Task: estimate the DFT (r2SCAN) result for Sc₃₁BaS₃₂ in P4mm.
Answer: bulk modulus 100 GPa

Q: What does DFT (r2SCAN) give for Au₂CuTi₃ in Pmma?
A: The bulk modulus is 141 GPa.

Task: estimate the DFT (r2SCAN) result for Co₉GeSi₂ in Pmmn.
Answer: bulk modulus 214 GPa

Task: estimate the r²SCAN+rVV10 result for Mg₂Sr₆Sb₂Te₅ in R-3m.
Answer: bulk modulus 38 GPa

Q: What does DFT (r2SCAN) give for Ni9Al4Si12 in F-43m?
A: The bulk modulus is 170 GPa.

Task: estimate the DFT (r2SCAN) result for TiZrSr₂N₄ in P4/nmm.
Answer: bulk modulus 123 GPa

Task: estimate the DFT (r2SCAN) result for Fe₄MnAs₄ in I4/m.
Answer: bulk modulus 88 GPa

Q: What does r²SCAN+U give for Al₂FeLi₃O₆ in C2/m?
A: The bulk modulus is 147 GPa.

Q: What does r²SCAN+rVV10 give for Sr8Sn8HF31 in P1?
A: The bulk modulus is 31 GPa.

Q: What does DFT (r2SCAN) give for Hf6Ti2N9 in Immm?
A: The bulk modulus is 253 GPa.

Task: estimate the DFT (r2SCAN) result for PtNi₂Si₆ in C2/c.
Answer: bulk modulus 162 GPa

Task: estimate the r²SCAN+U result for Mn₃NiCu₂O₈ in P4₃32.
Answer: bulk modulus 174 GPa

Q: What does r²SCAN+rVV10 give for Ag2HgSI2 in Cmc21?
A: The bulk modulus is 30 GPa.

Q: What does DFT (r2SCAN) give for Y₂Lu₂Ge₃ in I2₁3?
A: The bulk modulus is 75 GPa.

Q: What does DFT (r2SCAN) give for Al₇GaMn₃CaTe₁₆ in P1?
A: The bulk modulus is 30 GPa.

Task: estimate the r²SCAN+rVV10 result for Sn₂Pb₃Nb₃Ti₆K in C2/m.
Answer: bulk modulus 54 GPa

Task: estimate the DFT (r2SCAN) result for Co₁₀Fe₂Na₃As₃₆ in P-3.
Answer: bulk modulus 121 GPa

Q: What does DFT (r2SCAN) give for RbZn3GaS5 in P2221?
A: The bulk modulus is 56 GPa.

Q: What does DFT (r2SCAN) give for BeIr₂SrB in Fdd2?
A: The bulk modulus is 144 GPa.

Task: estimate the DFT (r2SCAN) result for CuNi₃ in I4/mmm.
Answer: bulk modulus 205 GPa

Task: estimate the DFT (r2SCAN) result for Ag9In4 in P-43m.
Answer: bulk modulus 89 GPa

Task: estimate the DFT (r2SCAN) result for Co₂Ti₂GeTe in P-4m2.
Answer: bulk modulus 160 GPa

Task: estimate the DFT (r2SCAN) result for Fe₃MnN₄ in P-43m.
Answer: bulk modulus 159 GPa

Q: What does DFT (r2SCAN) give for byströmite (MgSb₂O₆)?
A: The bulk modulus is 187 GPa.